Relaxed structures from a DFT study of interstitial O near the interface of Al2O3 on 4H-SiC(0001)

They can include metastable forms and reference structures, such as a clean host or a free molecule. Learned potentials proposed many of the starting structures, and made any amorphous part.

A periodic cell (Al100C150H8O163Si150, charge +1, net moment 1 μB), relaxed in HSE06:
571
Lattice="10.6706 11.0892 0 -11.5242 11.0892 0 0.2194 0.2714 24.2736" pbc="T T T"
C -3.374 11.896 0.142
C 7.722 11.859 0.111
C -0.771 3.07 0.235
C -3.77 3.751 0.196
C -4.586 6.671 0.216
C -2.363 8.928 0.229
C 5.64 9.524 0.226
C -5.494 9.634 0.19
C -1.221 14.218 0.227
C -4.225 14.823 0.22
C -7.235 15.498 0.221
C 3.876 15.574 0.214
C -5.082 17.719 0.243
C 0.003 19.308 0.204
C 0.039 0.079 0.293
C -7.651 7.53 0.27
C 0.497 8.188 0.251
C -8.516 10.476 0.276
C -0.483 11.274 0.258
C -6.359 12.595 0.333
C 4.759 12.599 0.294
C 1.762 13.539 0.339
C -2.84 19.977 0.273
C 2.213 2.326 0.364
C 1.317 5.247 0.355
C -1.619 5.977 0.418
C 0.843 16.376 0.363
C -2.082 17.077 0.44
O 3.567 7.227 0.631
Si -2.503 2.498 0.786
Si -6.334 6.221 0.785
Si -4.174 8.414 0.782
Si 6.942 8.358 0.816
Si 0.811 9.986 0.764
Si 6.04 11.308 0.819
Si -5.038 11.357 0.817
Si -2.922 13.611 0.8
Si 5.192 14.361 0.834
Si 0.459 1.821 0.883
Si -3.354 5.451 0.899
Si 4.817 6.047 0.91
Si 1.741 6.999 0.918
Si -7.164 9.217 0.905
Si -10.23 9.896 0.892
Si -2.132 10.708 0.882
Si 8.985 10.665 0.859
Si 3.036 12.243 0.894
Si 0.016 12.984 0.872
Si -5.9 14.323 0.881
Si -3.798 16.518 0.907
Si 1.281 18.133 0.863
Si 2.635 4.025 1.008
Si -1.163 7.691 0.995
Si 4.119 8.902 1.046
Si -8.039 12.152 0.991
Si 2.2 15.207 1.01
Si -1.598 18.785 1.003
Si -0.383 4.738 1.056
Si -0.825 15.852 1.067
C -2.497 2.509 2.717
C -6.343 6.236 2.713
C -4.17 8.438 2.707
C 6.927 8.406 2.741
C 0.933 9.949 2.692
C -5.049 11.377 2.738
C 6.045 11.365 2.727
C -2.917 13.607 2.734
C 5.187 14.353 2.737
C 0.495 1.792 2.776
C -3.352 5.467 2.782
C 4.783 6.165 2.792
C 1.775 6.952 2.784
C -1.199 7.701 2.84
C 3.929 9.129 2.832
C -7.197 9.206 2.779
C -10.178 9.921 2.782
C -2.076 10.662 2.769
C 9.021 10.655 2.758
C -8.049 12.14 2.834
C 3.047 12.134 2.759
C 0.072 12.91 2.768
C -5.908 14.335 2.779
C -3.779 16.543 2.801
C 1.339 18.064 2.773
C 2.621 4.014 2.853
C -0.371 4.733 2.881
C 2.2 15.129 2.85
C -0.795 15.836 2.895
C -1.628 18.788 2.856
Si -1.227 1.29 3.391
Si -2.097 4.223 3.426
Si -5.069 4.993 3.383
Si -2.926 7.201 3.405
Si 5.239 7.897 3.436
Si -5.895 7.953 3.36
Si -8.899 8.692 3.416
Si 2.185 8.693 3.394
Si -0.78 9.447 3.392
Si 7.323 10.141 3.387
Si -3.774 10.156 3.388
Si -6.745 10.907 3.421
Si 4.348 10.895 3.385
Si -9.764 11.638 3.424
Si 1.336 11.657 3.383
Si -1.643 12.392 3.391
Si -4.616 13.098 3.383
Si 6.468 13.104 3.36
Si -7.603 13.863 3.447
Si 3.492 13.871 3.408
Si -2.51 15.315 3.442
Si -5.465 16.041 3.444
Si 2.636 16.858 3.42
Si -3.34 18.272 3.428
Si -1.218 20.523 3.425
Si 0.914 3.496 3.464
Si 3.066 5.732 3.451
Si 0.068 6.468 3.463
Si 0.495 14.607 3.463
Si -0.347 17.568 3.469
C -1.221 1.292 5.29
C 0.92 3.5 5.335
C -2.082 4.236 5.31
C -5.066 4.99 5.28
C 3.055 5.732 5.328
C 0.07 6.463 5.332
C -2.927 7.205 5.294
C -5.906 7.948 5.269
C 5.197 7.928 5.314
C -8.897 8.685 5.308
C 2.191 8.684 5.288
C -0.779 9.436 5.285
C 7.317 10.149 5.285
C -3.777 10.155 5.284
C -6.761 10.903 5.306
C 4.329 10.895 5.277
C -9.757 11.639 5.31
C 1.343 11.64 5.281
C -1.64 12.386 5.291
C -4.627 13.107 5.287
C 6.462 13.108 5.266
C -7.612 13.86 5.326
C 3.484 13.856 5.295
C 0.498 14.596 5.335
C -2.502 15.326 5.326
C -5.481 16.065 5.324
C 2.632 16.832 5.309
C -0.353 17.558 5.343
C -3.35 18.286 5.316
C -1.217 20.522 5.311
Si 0.486 1.774 5.938
Si 2.627 4 5.948
Si -0.371 4.733 5.941
Si -3.359 5.481 5.917
Si -6.332 6.229 5.921
Si 1.773 6.962 5.946
Si -1.218 7.709 5.918
Si -4.207 8.437 5.92
Si 6.899 8.431 5.94
Si -7.187 9.175 5.925
Si 3.905 9.172 5.92
Si -10.178 9.912 5.936
Si 0.92 9.919 5.923
Si -2.071 10.66 5.911
Si 9.02 10.657 5.922
Si -5.053 11.384 5.921
Si 6.037 11.384 5.906
Si -8.046 12.129 5.931
Si 3.05 12.13 5.911
Si 0.066 12.869 5.929
Si -2.929 13.603 5.933
Si 8.159 13.602 5.921
Si -5.897 14.341 5.938
Si 5.194 14.351 5.908
Si 2.207 15.097 5.929
Si -0.79 15.827 5.949
Si -3.775 16.564 5.945
Si 1.352 18.052 5.95
Si -1.642 18.793 5.937
Si 4.767 6.21 5.951
C 0.49 1.773 7.818
C 2.626 3.999 7.826
C -0.37 4.734 7.82
C -3.35 5.486 7.796
C 4.761 6.219 7.83
C 1.772 6.953 7.827
C -1.219 7.709 7.795
C -4.212 8.435 7.805
C 6.885 8.434 7.82
C -7.195 9.174 7.819
C 3.897 9.175 7.815
C 0.922 9.907 7.808
C -2.075 10.658 7.798
C 9.016 10.658 7.806
C -5.065 11.381 7.804
C 6.025 11.381 7.793
C -8.048 12.13 7.811
C 3.049 12.131 7.797
C 0.069 12.864 7.814
C -2.937 13.604 7.819
C 8.154 13.604 7.807
C -5.899 14.351 7.818
C 5.195 14.356 7.796
C 2.205 15.091 7.815
C -0.792 15.824 7.829
C -3.772 16.573 7.819
C 4.337 17.314 7.81
C 1.347 18.039 7.831
C -1.646 18.796 7.811
C 0.494 20.993 7.818
Si -0.806 2.999 8.431
Si -1.647 5.989 8.434
Si -4.624 6.709 8.45
Si 0.485 8.182 8.447
Si -2.507 8.933 8.434
Si -0.361 11.133 8.43
Si -3.37 11.875 8.44
Si 7.719 11.876 8.437
Si -6.336 12.623 8.429
Si 4.759 12.628 8.419
Si -9.323 13.361 8.447
Si 1.78 13.365 8.439
Si -1.226 14.09 8.437
Si 6.897 14.866 8.443
Si -7.185 15.58 8.445
Si 3.915 15.585 8.432
Si -2.934 20.021 8.445
Si -0.792 22.219 8.436
Si 1.339 5.224 8.455
Si 3.476 7.452 8.459
Si -5.488 9.659 8.461
Si 5.604 9.661 8.462
Si -8.476 10.411 8.455
Si 2.621 10.415 8.451
Si -4.195 14.863 8.46
Si 0.917 16.312 8.457
Si -2.069 17.075 8.45
Si -5.05 17.795 8.465
Si 3.052 18.539 8.455
Si 0.061 19.267 8.454
C -0.822 2.984 10.308
C -1.631 6.005 10.304
C -4.62 6.703 10.334
C 0.492 8.167 10.342
C -2.514 8.94 10.312
C 8.579 8.938 10.318
C -0.36 11.118 10.313
C -3.398 11.868 10.336
C 7.691 11.871 10.333
C -6.339 12.639 10.297
C 4.756 12.642 10.293
C 1.782 13.371 10.348
C -1.243 14.075 10.318
C -7.187 15.577 10.331
C 3.914 15.578 10.326
C -2.056 17.091 10.318
C -5.049 17.79 10.345
C 0.066 19.253 10.346
C -0.791 22.205 10.318
C 1.335 5.208 10.356
C 3.463 7.448 10.356
C -5.503 9.651 10.365
C 5.587 9.653 10.37
C -8.48 10.425 10.36
C 2.615 10.429 10.36
C -9.32 13.369 10.352
C -4.188 14.887 10.369
C 6.905 14.889 10.355
C 0.911 16.293 10.361
C 3.039 18.533 10.351
Si 0.48 1.762 10.897
Si 2.632 4.004 10.933
Si -0.403 4.724 10.928
Si 4.771 6.219 10.944
Si -2.088 10.656 10.902
Si 9.001 10.658 10.903
Si 0.06 12.852 10.897
Si -2.96 13.59 10.896
Si 8.131 13.593 10.89
Si -5.889 14.357 10.906
Si 5.209 14.357 10.906
Si 2.211 15.093 10.936
Si -0.827 15.815 10.943
Si 4.348 17.309 10.937
Si -3.3 5.541 11.019
Si 1.759 6.921 10.96
Si -1.231 7.724 10.954
Si -4.211 8.42 10.992
Si 6.88 8.421 10.997
Si -7.212 9.165 10.957
Si 3.878 9.171 10.969
Si 0.912 9.885 10.955
Si -5.115 11.379 10.98
Si 5.976 11.381 10.984
Si -8.028 12.158 10.956
Si 3.069 12.162 10.961
Si -3.727 16.631 11.034
Si 1.335 18.008 10.96
Si -1.659 18.813 10.958
Si 0.486 20.971 10.954
H 0.506 1.719 12.371
H 4.737 6.19 12.434
H 0.096 12.797 12.371
H 4.321 17.279 12.428
O -0.517 4.656 12.507
O -2.003 10.735 12.54
O 9.066 10.738 12.535
O -0.944 15.757 12.526
O 2.783 4.022 12.609
O -3.082 5.694 12.649
O 1.842 6.876 12.624
O -1.343 7.9 12.61
O -4.165 8.281 12.589
O 6.911 8.283 12.594
O -7.342 9.262 12.609
O 3.728 9.273 12.627
O 0.883 9.685 12.604
O -5.354 11.425 12.609
O 5.733 11.424 12.612
O -7.887 12.258 12.636
O 3.204 12.265 12.642
O -3.089 13.524 12.556
O 7.999 13.543 12.552
O -5.895 14.296 12.574
O 5.208 14.292 12.582
O 2.367 15.11 12.617
O 1.412 17.956 12.623
O -1.775 18.987 12.609
O 0.46 20.77 12.599
O -3.514 16.797 12.663
Al -2.97 7.408 13.542
Al -6.869 10.836 13.458
Al 4.227 10.854 13.491
Al -7.476 14.032 13.522
Al 3.638 14.039 13.536
Al -3.411 18.511 13.549
Al -1.753 4.104 13.63
Al 2.024 8.493 13.671
Al -0.947 9.445 13.678
Al 9.125 12.131 13.746
Al -4.618 13.465 13.743
Al -2.161 15.193 13.66
Al 1.568 19.57 13.672
Al -1.371 20.518 13.681
Al -1.968 12.135 13.752
Al 6.482 13.467 13.76
Al 2.531 5.424 13.911
Al 2.122 16.518 13.914
O -0.784 2.616 14.114
O -1.191 13.701 14.114
O 10.456 11.108 14.407
O -0.663 11.106 14.462
O -3.358 3.779 14.592
O -2.38 8.885 14.63
O -8.401 10.127 14.602
O -3.576 12.125 14.598
O 7.517 12.124 14.599
O -6.37 13.098 14.623
O 4.701 13.068 14.643
O -3.782 14.865 14.575
O -2.825 19.981 14.608
O 3.927 4.413 14.69
O 2.82 7.084 14.741
O 2.709 10.126 14.655
O 3.513 15.516 14.707
O 2.428 18.18 14.718
O 0.479 8.821 14.795
O 0.034 19.843 14.773
O 1.251 4.537 14.921
Al -10.033 11.026 14.871
Al 1.044 10.967 14.93
O -9.533 12.733 14.908
O 0.843 15.625 14.946
O -1.344 5.243 14.999
O 1.545 12.68 14.979
Al 0.274 13.87 15.05
Al 0.681 2.781 15.053
O -1.763 16.295 15.074
O -3.49 6.818 15.215
O 5.088 10.547 15.194
O -6.008 10.556 15.167
O -3.903 17.905 15.232
Al -3.129 5.151 15.718
Al -3.594 16.224 15.716
Al -4.432 11.221 15.785
Al 6.668 11.216 15.795
Al 0.119 5.475 15.935
Al -0.28 16.574 15.96
Al -7.321 9.647 16.08
Al 3.781 9.624 16.124
Al -3.007 8.377 16.2
Al -6.802 12.445 16.193
Al 4.283 12.436 16.248
Al -3.384 19.47 16.207
Al -7.091 15.45 16.369
Al 3.999 15.491 16.399
Al 2.803 7.149 16.5
Al 2.414 18.268 16.47
O -0.207 2.345 16.613
O 0.913 6.891 16.625
Al 0.358 8.616 16.611
O -10.564 10.63 16.612
O -0.603 13.506 16.617
O 0.553 17.973 16.634
Al -0.083 19.697 16.602
O 0.553 10.593 16.703
O -5.324 15.463 16.735
O -6.577 8.039 16.782
O 4.494 8 16.776
O 5.783 15.479 16.757
O -8.807 8.885 16.881
O -3.758 10.024 16.876
O 7.371 10.018 16.864
O -5.162 12.474 16.896
O 5.945 12.497 16.901
O 2.286 8.863 16.957
O -7.699 11.159 17.038
O -7.502 13.839 17.095
O 3.557 13.871 17.076
O 3.241 5.491 17.218
O -1.453 8.369 17.242
O 3.512 11.081 17.19
O -1.842 19.528 17.16
O -2.135 5.146 17.294
O -2.72 16.147 17.333
O 2.812 16.65 17.258
Al 0.168 0.902 17.525
O 0.388 4.606 17.521
Al -0.177 12.061 17.5
O -0.143 15.826 17.621
Al -1.069 3.566 17.731
O -3.822 7.456 17.669
Al -4.725 14.047 17.694
Al 6.396 14.059 17.7
Al -1.555 14.679 17.712
O -4.288 18.552 17.7
Al -9.247 10.434 17.865
Al 1.884 10.357 18.054
O -3.048 13.7 18.052
O 8.079 13.768 18.076
Al -5.481 7.796 18.163
Al 5.582 7.832 18.155
Al 1.923 4.925 18.306
Al -2.301 6.651 18.259
O -1.467 11.249 18.447
O -9.764 12.165 18.369
O 1.381 12.192 18.358
Al 1.384 16.354 18.379
Al -2.994 17.539 18.377
O 9.596 11.242 18.53
Al -8.244 13.075 18.514
Al 2.745 13.297 18.529
O 0.11 20.142 18.645
O 0.536 9.039 18.711
Al -4.055 10.315 18.66
Al 7.152 10.308 18.656
O 5.512 9.537 18.796
O -5.614 9.488 18.858
Al -1.264 9.461 18.924
Al -1.664 20.086 18.999
O 2.403 3.422 19.188
O -0.98 13.77 19.193
O 1.847 14.728 19.162
O -0.508 2.656 19.258
O -0.965 7.044 19.442
O -8.483 10.067 19.381
Al -2.4 12.573 19.394
Al 8.674 12.563 19.38
O -5.431 14.554 19.356
O 5.785 14.665 19.362
O -1.799 18.28 19.433
O -5.761 6.527 19.503
O 5.181 6.541 19.491
O -2.973 9.24 19.527
Al 4.39 10.752 19.477
O -4.175 11.892 19.532
O 6.943 11.886 19.482
O -6.929 12.24 19.487
O 4.141 12.545 19.451
O 1.615 6.037 19.624
O 8.166 9.29 19.63
O 2.723 10.259 19.599
O -2.965 5.708 19.671
Al -6.841 10.426 19.712
O 1.239 17.61 19.687
Al 0.802 7.628 19.832
O -3.579 16.649 19.79
Al 1.35 19.543 19.842
Al -4.595 5.237 19.892
Al -5.229 16.23 19.965
Al 1.007 2.765 20.098
Al 0.451 14.065 20.086
Al -5.588 13.106 20.446
Al 5.369 13.366 20.512
O -7.661 8.255 20.561
O 2.673 7.985 20.746
O -0.992 9.75 20.746
Al -1.718 6.225 20.868
Al 4.11 7.005 20.917
O 1.02 12.664 20.999
Al -2.253 17.412 20.963
O -1.361 20.766 21.01
Al -6.661 6.997 21.057
O -1.86 12.208 21.103
O -10.034 12.418 21.072
O 4.546 10.49 21.222
O 9.116 12.228 21.207
O 0.17 15.392 21.184
O 0.732 4.076 21.259
Al -2.558 9.201 21.36
Al 2.75 9.746 21.375
Al 0.982 17.014 21.434
Al 1.612 5.68 21.456
Al 8.404 9.202 21.453
O -6.573 10.373 21.471
Al -0.196 11.258 21.529
Al 10.658 11.35 21.511
O 3.429 5.464 21.634
O 0.257 7.099 21.566
O -7.074 13.632 21.62
O 3.956 13.97 21.576
O 2.948 16.739 21.636
O 0.948 20.09 21.552
O -4.573 5.213 21.744
O -2.717 7.407 21.715
O -0.645 17.976 21.742
O -3.471 18.511 21.714
O -5.3 7.931 21.826
O -4.276 13.413 21.773
O 6.725 13.466 21.78
O -5.223 16.183 21.811
O 5.358 7.822 21.908
O 1.048 9.879 21.863
O -1.795 4.722 21.974
O 7.113 10.319 22.008
O -3.77 10.362 21.978
Al 2.463 12.981 21.978
O -2.359 15.825 22.018
Al -8.076 9.363 22.065
Al -8.54 12.547 22.127
Al -3.115 12.037 22.38
Al 7.72 11.987 22.355
Al -3.434 3.981 22.505
Al -5.312 9.644 22.496
Al 5.421 9.607 22.498
Al -3.917 15.039 22.515
Al -0.499 19.647 22.521
Al -4.164 6.833 22.56
Al 0.106 8.61 22.65
Al -7.466 15.15 22.622
Al -4.883 17.883 22.555
Al -0.743 15.391 22.746
Al 3.493 15.391 22.665
Al -0.235 4.141 22.75
O 2.583 11.542 22.835
O 3.461 9.203 22.982
O -8.366 10.977 23.049
O -7.491 8.102 23.129
O -1.636 9.161 23.097
O -2.221 20.196 23.142
O 2.644 2.842 23.191
O 1.166 5.32 23.23
O -11.176 11.39 23.155
O -0.519 11.752 23.155
O 2.111 14.21 23.181
O 0.725 16.48 23.23
H -6.145 12.863 23.513
H 4.955 12.869 23.474
H -1.359 6.289 23.603
H -1.809 17.409 23.626
C 3.188 9.802 24.163
C 2.577 11.076 24.156
